Simulation summary

At the r²SCAN level, heidornite (Na2Ca3B5O8(SO4)2(OH)2Cl) (evaluated at temperature T = 300 K) shows an isotope-pure lattice thermal conductivity (LTC) of 1.5 W m⁻¹ K⁻¹, a lattice heat diffusivity of 0.65 mm²/s and an anharmonic phonon linewidth as a percentage of phonon frequency (weighted by heat capacity) of 3.4.
According to r²SCAN, SmRe2 (P6_3/mmc, No. 194) has a heat of formation of -0.10 eV atom⁻¹.
According to r²SCAN, KHTeOF4 (P2_1, No. 4) has a square root of the a-axis mean-square displacement of K at 298 K of 0.163 angstrom, a r.m.s. amplitude of vibration of potassium parallel to the b axis at 298 K of 0.187 angstrom, a K c-axis RMS displacement at 298 K of 0.158 angstrom, a square root of the a-axis mean-square displacement of H at 298 K of 0.159 angstrom, a r.m.s. amplitude of vibration of hydrogen parallel to the b axis at 298 K of 0.229 angstrom and a H c-axis RMS displacement at 298 K of 0.195 angstrom.
At the r²SCAN level, Ba5PdAu (C2/c, No. 15) shows an Au quadrupolar coupling magnitude of 397 MHz and a highest Au NQR frequency of 200 MHz.
According to r²SCAN, Ba8PtAgAu2 (P2/m) has an electric field gradient (EFG) Vzz at platinum nuclei of -3.88 ×10²¹ V/m², an EFG asymmetry parameter η at the Pt site of 0.75, an electric field gradient (EFG) Vzz at gold nuclei of 4.86 ×10²¹ V/m² and an EFG asymmetry parameter η at the Au site of 0.89.
At the r²SCAN with spin–orbit coupling level, Fr2TlVF6 (R-3m, No. 166) shows a magnetocrystalline anisotropy coefficient of -0.084 MJ/m³ and a magnetic anisotropy ΔE of -0.11 meV per magnetic atom.
At the r²SCAN+rVV10 level, Ba3IrCl2 (C2/m, No. 12) shows an electric field gradient (EFG) Vzz at iridium nuclei of -17.5 ×10²¹ V/m², an EFG asymmetry parameter η at the Ir site of 0.04, an Ir quadrupolar coupling magnitude of 345 MHz and a highest Ir NQR frequency of 173 MHz.
According to r²SCAN with HSE06 band edges, lithium at the cadmium position (LiCd) in Mg5CdO6 (C2/m, No. 12) (under the most favorable growth conditions for the defect) has a charge-state 0 formation energy (EF at the VB maximum) of 0.79 eV.
According to r²SCAN+rVV10 shifted to the HSE06 gap, K4Ru2OCl10 (I4/mmm, No. 139) has a coefficient of direct absorption for 589 nm light of 44 per μm.
According to r²SCAN+rVV10 with HSE06 band edges, a cubic LaSb(100)/orthorhombic BiVO4(010) stack (remark: this method failed a lab check: a barrier's change between two metals on one substrate) has a Schottky barrier Φn of 0.18 eV.
According to r²SCAN, Zn2Si2SbAs3 (C2, No. 5) has a square root of the a-axis mean-square displacement of Zn at 298 K of 0.105 angstrom, a r.m.s. amplitude of vibration of zinc parallel to the b axis at 298 K of 0.104 angstrom, a Zn c-axis RMS displacement at 298 K of 0.104 angstrom, a square root of the a-axis mean-square displacement of Si at 298 K of 0.084 angstrom, a r.m.s. amplitude of vibration of silicon parallel to the b axis at 298 K of 0.086 angstrom and a Si c-axis RMS displacement at 298 K of 0.086 angstrom.
According to r²SCAN, V6PdGe (Pm-3, No. 200) has a Curie-Weiss temperature θCW of 237 K.
According to r²SCAN, La2SnO2S3 (Pnma, No. 62) has a polaron-renormalised hole mass of 1.9 m_e.
At the HSE06 with spin–orbit coupling level, Ca5Te4Se (Immm, No. 71) shows an equilibrium electron-hole pair density of the undoped crystal at 900 K of 1.7e+14 cm^-3.
At the r²SCAN with HSE06 band edges level, a vanadium interstitial in monoclinic LaVO4 shows a classical hole capture barrier (q = +2) of 0.84 eV.
According to r²SCAN, TiNiPdAu (I-4m2, No. 119) has an electric field gradient (EFG) Vzz at palladium nuclei of -0.08 ×10²¹ V/m², a Pd quadrupolar coupling magnitude of 1.34 MHz and a highest Pd NQR frequency of 0.401 MHz.
At the r²SCAN with spin–orbit coupling level, Sc3Zr3FeBi2 (P-62m, No. 189) shows a magnetocrystalline anisotropy coefficient of 0.16 MJ/m³ and a magnetic anisotropy ΔE of 0.21 meV per magnetic atom.
At the r²SCAN level, the 197Au nuclear gamma resonance (NGR) spectrum of Ag2AuZn3 (Fmmm, No. 69) shows an Au quadrupole splitting of 0.93 mm/s, an electric field gradient (EFG) Vzz at gold nuclei of 8.55 ×10²¹ V/m² and an EFG asymmetry parameter η at the Au site of 0.36.
According to r²SCAN+U, BaV3O8 (P21/m) (at 300 K) has a median lifetime of heat-carrying phonons along the direction of lowest thermal conductivity of 1.2 ps.
At the r²SCAN with HSE06 band edges level, niobium at the titanium position (NbTi) in K2TiO3 (Cmcm, No. 63) (remark: further charges may be stable) shows a classical hole capture barrier (q = 0) of 2.56 eV.
At the r²SCAN+rVV10 level, the 189Os nuclear gamma resonance (NGR) spectrum of C14H12Cl3N5Os (C2/c, No. 15) shows a quadrupole coupling eQV_zz at the Os site of 26.81 mm/s, an electric field gradient (EFG) Vzz at osmium nuclei of 37.6 ×10²¹ V/m² and an EFG asymmetry parameter η at the Os site of 0.72.
According to r²SCAN, Ba3SiO5 (I4/mcm) (at 300 K) has a frequency at 50% cumulative lattice thermal conductivity of 83 cm⁻¹.
According to r²SCAN, the 197Au nuclear gamma resonance (NGR) spectrum of Sc4Pt2Au (R-3m, No. 166) has an Au quadrupole splitting of 0.01 mm/s, an electric field gradient (EFG) Vzz at gold nuclei of 0.104 ×10²¹ V/m² and an EFG asymmetry parameter η at the Au site of 0.00.
According to r²SCAN+rVV10 with HSE06 band edges, F-43m BAs(100) on P4/nmm LaOCl(001) has a valence band discontinuity ΔEv (positive if higher in BAs) of 4.13 eV and a conduction band discontinuity ΔEc (positive if higher in BAs) of 0.28 eV.